At the r2SCAN+SOC level, cubic Bi2Pd [Fm-3m] shows a density of states within about 0.2 eV of the Fermi energy of 0.377 states/eV per atom and a mean carrier speed at the Fermi energy of 6.371 10⁵ m/s.
At the GGA-PBEsol level, rhombohedral Ni2Se3 [R-3c] shows a density of states within about 0.2 eV of the Fermi energy of 0.558 states/eV per atom.
At the r²SCAN level, cubic MoFe2Al [Fm-3m] (remark: not the ground state) shows a density of states within about 0.2 eV of the Fermi energy of 0.801 states/eV per atom, a mean carrier speed at the Fermi energy of 1.922 10⁵ m/s, a spin polarisation of the electronic states near the Fermi level of 90.67 % and a largest local spin magnetic moment μ_spin of 0.610 μB.
According to HSE, the (001) surface of Al5Se8 [F-43m] (15.6 Å film) has a density of states within about 0.2 eV of the Fermi energy of 0.257 states/eV per atom.
According to r2SCAN+D3(BJ), a 2D sheet of monoclinic NbMo2Se6 [Cm] (1 layer) has a density of states within about 0.2 eV of the Fermi energy of 0.468 states/eV per atom.
According to GGA-PBEsol, the (10-11) surface plane of trigonal Ba3Sr2In4 [P-3m1] (4.6 Å film) (remark: doubtful: the average over energy may be far from the value at the Fermi level itself, and can even change the other way) has a density of states within about 0.2 eV of the Fermi energy of 0.939 states/eV per atom.
According to r²SCAN, tetragonal Ti3WCo2 [P4/mmm] has a density of states within about 0.2 eV of the Fermi energy of 0.826 states/eV per atom.
At the OFR2 level, cubic CmPd3 [Pm-3m] (remark: not the ground state) shows a density of states within about 0.2 eV of the Fermi energy of 0.439 states/eV per atom, a mean carrier speed at the Fermi energy of 4.728 10⁵ m/s, a spin polarisation of the electronic states near the Fermi level of 3.27 % and a largest local spin magnetic moment μ_spin of 6.689 μB.
According to r2SCAN+D3(BJ), a sheet of HfZrVS6 [P312] (1 layer) has a density of states within about 0.2 eV of the Fermi energy of 0.352 states/eV per atom, a spin polarisation of the electronic states near the Fermi level of 98.65 % and a largest local spin magnetic moment μ_spin of 1.188 μB.
According to GGA-PBEsol, the (010) surface plane of orthorhombic Fe2Pt3Al [Cmmm] (17.5 Å film) has a density of states within about 0.2 eV of the Fermi energy of 0.681 states/eV per atom, a spin polarisation of the electronic states near the Fermi level of -50.48 % and a largest local spin magnetic moment μ_spin of 3.119 μB.
According to HSE, tetragonal HfPt2Au [P4/mmm] has a density of states within about 0.2 eV of the Fermi energy of 0.216 states/eV per atom and a mean carrier speed at the Fermi energy of 8.869 10⁵ m/s.
According to HSE03, the (110) surface plane of tetragonal Mg4Pd5Au [P4/mmm] (9.1 Å film) (remark: doubtful) has a density of states within about 0.2 eV of the Fermi energy of 0.333 states/eV per atom.
At the GGA-PBEsol level, CoCuSn6 [R-3] shows a density of states within about 0.2 eV of the Fermi energy of 0.567 states/eV per atom.
According to LDA, the (100) surface of AgCu3 [P4/nmm] (8.2 Å film) has a density of states within about 0.2 eV of the Fermi energy of 0.324 states/eV per atom.
According to r²SCAN, hexagonal Sc4SnC2Se [P-6m2] has a density of states within about 0.2 eV of the Fermi energy of 0.203 states/eV per atom.
According to GGA-PBEsol, the (110) surface plane of tetragonal Fe8Ga [I4/mmm] (17.9 Å film) has a density of states within about 0.2 eV of the Fermi energy of 1.065 states/eV per atom, a spin polarisation of the electronic states near the Fermi level of -0.94 % and a largest local spin magnetic moment μ_spin of 2.464 μB.